Computed values

Q: What does r²SCAN give for SrZn₂Ga₂N₄ (No. 83)?
A: The volume is 12 Å³ per atom.

Task: estimate the r2SCAN+D4 result for Pt₂Rh₃O₆ (No. 164).
Answer: volume 12 Å³ per atom

Q: What does r2SCAN+U give for V₂W₂O₁₁ (No. 12)?
A: The energy of formation is -2.2 eV per atom.

Q: What does r2SCAN+rVV10 with the gap of HSE06, with independent particles give for GeSb₃O₆ (No. 4)?
A: The film's extinction coefficient k at 193 nm is 1.22 and the film's refractive index n at 193 nm is 2.25.

Q: What does HSE06 give for TlCuHfTe₃ (No. 62)?
A: The calculated least direct gap is 0.64 eV.

Q: What does r2SCAN's bands fitted to HSE06's (with spin-orbit coupling) give for AgHg2AlTe4 (I-42m) (temperature: 300, bands: hse06, carriers: holes, doping: 19)?
A: The band gap of the bands used, in HSE06 with spin-orbit coupling is 0.74 eV.

Task: estimate the r2SCAN+rVV10 result for chalcopyrite MgSiAs₂ (No. 122).
Answer: density 3.62 g/cm³, energy above competing phases -21 meV/atom and cohesive energy 3.60 eV/atom

Q: What does r²SCAN give for PbAl2O4 (Ama2)?
A: The calculated least direct gap is 4.24 eV.

Q: What does HSE06 give for Ba₂Bi₂TiNb₂O₁₂ (No. 166)?
A: The net moment is 0.0 μB per atom.

Q: What does r2SCAN+rVV10 give for 1T-SiTe₂?
A: The shear modulus is 12 GPa and the Young's modulus is 31 GPa.

Q: What does HSE06 with spin-orbit coupling where it matters, at 300 K give for GeSi2As3 (P63/mcm)?
A: The density-of-states mass of the holes in HSE06 is 0.37 mₑ.

Task: estimate the r²SCAN result for Ag₂InAlTe₄ (No. 17).
Answer: energy of formation -0.4 eV per atom

Task: estimate the r²SCAN result for Mo₃Al₂Ge₄ (No. 21).
Answer: volume 15 Å³ per atom

Task: estimate the r²SCAN result for HfAu4 (I4/m).
Answer: phonon-limited resistivity at 300 K along the best direction in r2SCAN 15.23 μΩ cm, ratio of the highest to the lowest resistivity by direction in r2SCAN 1.18, phonon-limited resistivity at 77 K by Ziman's formula in r2SCAN 3.68 μΩ cm, rise of the phonon-limited resistivity with temperature at 300 K in r2SCAN 0.342 % per K, Drude lifetime of the electrons at 300 K in r2SCAN 21.0 fs and plasma energy in r2SCAN 3.70 eV

Q: What does DD-r2SCANH with spin-orbit coupling give for LaAcO₂Te (No. 59)?
A: The calculated band gap is 3.2 eV.

Q: What does r²SCAN give for Ca₃HgTi₄O₁₂ (No. 11) (gap: own, wavelength: 589, thickness: 500)?
A: The calculated height of the onset of absorption above the band gap is 0.23 eV, the calculated Kane energy of the transition across the least direct gap is 0.06 eV, the refractive index at 589 nm is 2.44 and the birefringence at 589 nm is 0.042.